Simulation summary

Crystal & Space group & Case & Functional & Remark & Computed minimum direct band gap [eV] \\
\hline
ordered WS$_{1.5}$Se$_{0.5}$ & - & two-dimensional (2D) nanosheet, biaxial strain ε$_∥$ = +4% & PBE0@PBE & - & 2.409 \\
Ga3AlSbAs3 & Pm & - & HSE06@PBE & doubtful: the step to a band edge, which was taken from another method's bands, may not hold here & 1.008 \\